Calculated properties

When the (101) surface of AgCuAl2Te4 [I-4] (ending in Cu over Te, from the bulk band edges) is calculated with HSE06, the EA is 3.4 eV.

When O on the I site in Ra₂B₅O₉I [Pnn2, orthorhombic] (Wyckoff position 2a (0, 0, 0.64)) is calculated with HSE06, the trap level Et − Ev (0/-1) is 1.41 eV and the trap depth Ec − Et (0/-1) is 3.93 eV.

When a N monovacancy in MgCN₂ (magnesium cyanamide) [R-3m, rhombohedral] (at the chemical potential limit most favorable to the defect) is calculated with r2SCAN with HSE06 band edges (remark: further charges may be stable), the formation energy E_f of the defect with charge +1 for a Fermi level at the top of the valence band is -0.98 eV and the formation energy E_f of the defect with charge 0 for a Fermi level at the top of the valence band is 2.98 eV.

When Zn₂SeS [R3m, rhombohedral] is calculated with r2SCAN, the cell volume per atom is 21 A^3/atom.

We ran r2SCAN+rVV10 with HSE06 band edges on a Zr-on-Sc substitution in ScPSe₃S [P-1, triclinic] (remark: further charges may be stable) and found that its trap level Et − Ev (+1/0) is 1.42 eV and its trap depth Ec − Et (+1/0) is 0.58 eV.

We ran r2SCAN+rVV10 with HSE06 band edges on Br on S's site in Zn2P2S6 [C2/m] (site 8j at 0.25 0.33 0.25) (remark: further charges may be stable) and found that its zero-phonon line for hole capture in charge state -1 is 1.69 eV, its reorganisation energy λ for hole capture by a centre of charge -1 is 0.67 eV, its average vibrational quantum for hole capture by a center of charge -1 is 24 meV, its Huang–Rhys factor S (lower bound, hole capture, q = -1) is 27.8, its classical barrier for nonradiative hole capture in charge state -1 is 0.38 eV and its vertical emission energy for radiative hole capture by the -1 state is 1.02 eV.

When C on a lattice site in α-rhombohedral boron (site multiplicity 18, Wyckoff letter h, frac. coords 0.12 0.88 0.39) is calculated with r2SCAN with HSE06 band edges (remark: further charges may be stable), the trap level Et − Ev (+1/0) is 1.77 eV and the trap depth Ec − Et (+1/0) is 0.33 eV. Experiment gives B (beta-rhombohedral, R-3m) a defect level below the conduction band of 0.32 eV (single crystal, for C, donor).

We ran DD-RSH-CAM on a Sr-on-Ti substitution in anatase (titanium dioxide) (remark: further charges may be stable) and found that its ZPL energy for electron capture by the -1 charge state is 2.46 eV, its Franck–Condon relaxation energy on electron trapping by the -1 charge state is 1.85 eV, its avg. phonon energy (e⁻ capture at q = -1) is 53 meV, its Huang–Rhys factor (lower bound) for electron capture in the -1 charge state is 35.3 and its classical barrier for nonradiative electron capture in the -1 charge state is 0.05 eV.